Computed values

O2 Zr1 (space group P4$_{2}$/nmc, #137), platinum replacing zirconium by r²SCAN => nearest-neighbor Pt-O distance (charge state +5) 1.89 angstrom, Pt displacement from the ideal lattice site, charge state +5 0.34 angstrom, nearest-neighbor Pt-O distance (charge state +4) 1.90 angstrom, Pt displacement from the ideal lattice site, charge state +4 0.30 angstrom, nearest-neighbor Pt-O distance (charge state +3) 1.90 angstrom, Pt displacement from the ideal lattice site, charge state +3 0.30 angstrom